DD-PBE0 on HSE06 geometries run on wurtzite AlN (space group P63mc), Be on Al's site next to a vacancy of Al, charge -1, spin 3/2, about Cs symmetry, nucleus: Al with 4 N at 1.87 to 1.91 Å, 3.67 Å from the atom with the most spin, mean of 2 alike (remark: a state with opposed spins is lower; the ground state is unsure) finished: ²⁷Al quadrupolar coupling constant = 4.45 MHz, atomic spin population (Voronoi partitioning) = 0.001 electrons